DFT results

| crystal | symmetry | case | theory | result |
|---|---|---|---|---|
| Cs2SiTe3 | C2/m | - | r²SCAN+rVV10 | bulk elastic modulus 12 GPa |
| Th4O4Te3 | I4/mmm | spin-paired calculation | r²SCAN | density ρ 9.63 g/cm3; energy of cohesion 6.71 eV per atom; electronic density of states at the Fermi level N(EF) 0.518 per eV per atom |
| LiAlSn5 | Imm2 | - | r²SCAN | formation energy -0.09 eV per atom |
| CsAuO | Cmcm | - | r²SCAN+rVV10 | formation energy -0.90 eV per atom |